Formula & Symmetry & System & Method & Result & experimental value \\
\hline
Au$_5$Ag & P-6m2, #187 & - & r2SCAN & lattice constant a 2.888 Å; lattice constant c 14.52 Å; density 17.29 g/cm³; mean distance to the nearest neighbour 2.888 Å & - \\
Cu3SbS4 & P-43m & - & r2SCAN & lattice constant a 5.373 Å; density 4.717 g/cm³; mean distance to the nearest neighbour 2.308 Å & Cu3SbS4 (famatinite, I-42m): density 4.687 g/cm³ (299 K, X-ray density) \\
argon & Pm-3n, #223 & under 6 GPa & HSE06+D3 & lattice constant a 5.907 Å; density 2.574 g/cm³; mean distance to the nearest neighbour 3.041 Å; shortest distance from Ar to its first shell of neighbours 2.954 Å; longest distance from Ar to its first shell of neighbours 3.617 Å; change in volume -43.07 % & Ar (solid, Fm-3m) at ambient pressure: density 1.67 g/cm³ \\
Sr6Ag3AlSn2 & C2 & -1% uniaxial strain along [001] & PBEsol & lattice constant a 10.63 Å; lattice constant b 12.17 Å; lattice constant c 6.435 Å; density 4.868 g/cm³; mean distance to the nearest neighbour 3.043 Å; shortest distance from Ag to its first shell of neighbours 2.712 Å & - \\
K$_2$LiAlH$_6$ & Fm-3m, #225 & - & r2SCAN & lattice constant a 7.776 Å; density 1.669 g/cm³; mean distance to the nearest neighbour 2.004 Å; shortest distance from K to its first shell of neighbours 2.754 Å; longest distance from K to its first shell of neighbours 2.754 Å & K2LiAlH6 (R-3m): density 1.571 g/cm³ \\
AuAgCl$_6$ & R-3, #148 & (0001) biaxial strain, ε = -0.5% & HSE06 & lattice constant a 6.357 Å; lattice constant c 17.29 Å; density 4.262 g/cm³; mean distance to the nearest neighbour 2.386 Å; shortest distance from Ag to its first shell of neighbours 2.729 Å; longest distance from Ag to its first shell of neighbours 2.729 Å & - \\
InAl3Sb4 & P3m1 & - & PBEsol & lattice constant a 4.409 Å; lattice constant c 14.53 Å; density 4.636 g/cm³; mean distance to the nearest neighbour 2.690 Å & - \\
B$_4$PAs$_2$Sb & Pmm2, #25 & (100) biaxial strain, ε = +0.5% & r2SCAN & lattice constant a 3.412 Å; lattice constant b 3.436 Å; lattice constant c 9.771 Å; density 5.014 g/cm³; mean distance to the nearest neighbour 2.076 Å; shortest distance from P to its first shell of neighbours 2.023 Å & - \\